{"compound": "Pd(111) (clean surface)", "system": "surface Pd atom (bonded to 2 H and 9 Pd; 0.1 Å above the adsorbate-free surface's top heavy atom) beside reacted H2 (split into 2 × H (on Pd)), adsorbate coverage of 0.95 per nm²", "method": "r2SCAN+rVV10", "remark": "other products may be lower", "shortest Pd–H bond length [Å]": 1.80, "longest Pd–H bond [Å]": 1.82, "d_min(Pd–Pd) [Å]": 2.75, "Pd-Pd bond length (max) [Å]": 2.82}